[rVV10] Si5Ge3Sn2 [R3m], under an applied pressure of 2 GPa: DOS within ~0.2 eV of EF = 0.082 states/eV per atom
[DD-r2SCANH] MgZn4S3Te2 [Imm2], on the lattice of CdZn4S3Te2: computed minimum direct energy gap = 2.485 eV
[HSE06] CaIn2PbBr6 [R3], +3% uniaxial strain along [0001], other dimensions held: computed band gap = 3.87 eV
[r2SCAN-L] Cs2KRhF6 [Fm-3m]: formation energy per atom = -2.57 eV/atom